Computed values

According to r²SCAN+D3(BJ), GaInLa₂O₆ (R3̄) (remark: doubtful: the cell and its end members may not have kept one structure) has a mixing energy relative to LaGaO₃ and LaInO₃ in the R3̄c structure of 11.63 meV atom⁻¹.